DFT results

[PBE] SrNdNiO₄ [I4mm]: density = 6.54 g/cm³, energy above competing phases = -1 meV/atom, states at Fermi level = 0.18 per eV per atom
[PBE] Ta₂ReRu [Fm-3m]: density = 16.64 g/cm³, energy above competing phases = -4 meV/atom, cohesive energy = 8.08 eV/atom, states at Fermi level = 0.67 per eV per atom
[r²SCAN+rVV10] Na₄CrSe₂Br₃ [R-3m]: density = 3.92 g/cm³, energy above competing phases = 31 meV/atom, cohesive energy = 3.30 eV/atom
[r2SCAN] hexagonal rubidium hexafluorogermanate [P6₃mc]: density = 4.05 g/cm³, energy above competing phases = -63 meV/atom, cohesive energy = 4.19 eV/atom
[r²SCAN+U] YNiMn₂O₆ [Immm]: density = 5.75 g/cm³, states at Fermi level = 0.13 per eV per atom
[r2SCAN] Li2CuNi2O5 [Cm]: density = 5.42 g/cm³, energy above competing phases = 17 meV/atom, cohesive energy = 4.44 eV/atom
[r²SCAN+rVV10] B1 caesium iodide: density = 3.82 g/cm³, energy above competing phases = 41 meV/atom, cohesive energy = 2.88 eV/atom; vs measured: CsI (Pm-3m): cohesive energy 126.5 kcal/mol; CsI (cubic, Pm-3m): density 4.51 g/cm³ (298 K)
[r²SCAN+rVV10] AgGaCl₅ [P-1]: density = 2.97 g/cm³, energy above competing phases = 24 meV/atom, cohesive energy = 2.84 eV/atom
[r²SCAN+rVV10] K₃Rh₈Sb₈ [I4/mmm]: density = 6.53 g/cm³, energy above competing phases = 59 meV/atom, cohesive energy = 4.24 eV/atom, states at Fermi level = 0.23 per eV per atom
[r2SCAN] LuCoIn5 [P4/mmm]: density = 8.92 g/cm³, energy above competing phases = 2 meV/atom, cohesive energy = 3.25 eV/atom, states at Fermi level = 0.34 per eV per atom
[r²SCAN+rVV10] ordered Rb₀.₈Li₀.₂Cl [P2/m]: density = 3.10 g/cm³, cohesive energy = 3.36 eV/atom
[PBE] ordered CuSe₀.₅S₁.₅ [R-3]: density = 4.83 g/cm³, energy above competing phases = 57 meV/atom, cohesive energy = 3.22 eV/atom, states at Fermi level = 0.53 per eV per atom
[PBE] CsYbCl₃ [Imma]: density = 4.17 g/cm³, energy above competing phases = -15 meV/atom, cohesive energy = 3.58 eV/atom
[r2SCAN] Na₂PdSe₂ [Immm]: density = 4.62 g/cm³, energy above competing phases = 14 meV/atom, cohesive energy = 3.20 eV/atom
[r2SCAN] CrSnOsO₆ [P4₂nm]: density = 7.73 g/cm³, energy above competing phases = 41 meV/atom, cohesive energy = 5.24 eV/atom
[r²SCAN+rVV10] ThOsBr [P-3m1]: density = 9.84 g/cm³, energy above competing phases = 52 meV/atom, cohesive energy = 6.47 eV/atom, states at Fermi level = 0.52 per eV per atom